First-principles data

When a neutral O-site vacancy (VO) in IrRb₄O₄ (I4/m) (36-atom cell, from the pure elements) is calculated with r2SCAN (remark: not the ground state; doubtful), the E_f is 3.99 eV.

When a neutral N-site vacancy (v_N) (next to 3 Nb and 3 V) in V₂Nb₃N₅ (P-6m2) (40-atom cell, from the pure elements) is calculated with PET-OMat-S (machine-learned potential), the E_f is 3.41 eV.

When a neutral Al-site vacancy (VAl) (site 1 of 2) in Al₂InYN₄ (I-4) (40-atom cell, from the pure elements) is calculated with r2SCAN, the E_f is 9.17 eV.

When neutral antisite Zn on the Hg sublattice (ZnHg) (site 2 of 3) in Zn₃Hg₃CdTe₇ (R3m) (42-atom cell, from the pure elements) is calculated with LDA (remark: doubtful: it includes the strain energy of another functional's geometry), the E_f is -0.42 eV.

When the neutral O interstitial (Oᵢ) in Zr₅CSb₃ (P6₃/mcm) (36-atom cell, from the pure elements) is calculated with rMS-RPBEl (remark: doubtful: it includes the strain energy of another functional's geometry), the E_f is -1.80 eV.

When a neutral Ga-site vacancy (VGa) (9-fold site) in Ga₂ZnLa₂ (C2/m) (30-atom cell, from the pure elements) is calculated with LDA (remark: doubtful: it includes the strain energy of another functional's geometry), the E_f is 2.10 eV.

When a neutral W vacancy in TaWS2Se2 (R3m) (24-atom cell, from the pure elements) is calculated with HSE06 (remark: doubtful: it includes the strain energy of another functional's geometry), the E_f is 5.90 eV.

When a neutral Cu-site vacancy (VCu) (site 1 of 3) in AlInCu₂O₄ (C2/m) (32-atom cell, from the pure elements) is calculated with r2SCAN, the E_f is 1.22 eV.